We ran HISS on monoclinic Pb3Sn3SeTe5(110) surface [P2/m, no. 10] (thickness t = 7.7 Å) and found that its calculated Eg (direct) is 1.152 eV.
When AgSbF4 [P4/mmm] is calculated with PBEsol, the V/N is 14.4 Å^3/atom.